Within r2SCAN with HSE06 band edges, F on S's site in AuInS (P21/c) is found to have a trap level Et − Ev (+/0) of 1.37 eV and a donor ionization energy (+/0) of 0.02 eV.

N_S in AlHg2AgS4 (#121) (at the chemical potential limit most favorable to the defect) was studied in r2SCAN with HSE06 band edges (remark: further charges may be stable), where its formation energy with the Fermi level at midgap equals 3.44 eV.

The (Al_Si–Mg_Si) defect complex in alpha-quartz SiO2 (#154) was studied in HSE (remark: the host may rearrange around Al_Si–Mg_Si(0)), where its acceptor ionization energy (0/-) equals 2.37 eV and its trap depth Ec − Et (0/-) equals 5.41 eV.

Within HSE, v_Cu in CdCu2GeTe2Se2 (#42) is found to have an acceptor ionization energy (0/-) of 0.03 eV and a trap depth Ec − Et (0/-) of 0.58 eV.